| crystal | space group | theory | remark | E_f [eV/atom] |
|---|---|---|---|---|
| BiBr6CsLi2 | No. 148 | DFT (LDA) | doubtful: it includes the strain energy of another functional's geometry | -1.53 |
| MnNi4Pd4 | No. 139 | MACE-MPA-0 (machine-learned potential) | - | -0.05 |